Simulation summary

Task: estimate the PBEsol result for Rb3As2 [#15].
Answer: elastic-constant Debye temperature T_D 139.0 K